## La2PdTe (R-3m)
r2SCAN results
mass per unit volume: 6.748 g/cm3
average distance from each atom to its closest neighbor: 3.093 Å
lattice parameter a: 4.327 Å
c lattice constant: 23.31 Å
average of the 6 shortest interatomic distances from the Pd site: 3.016 Å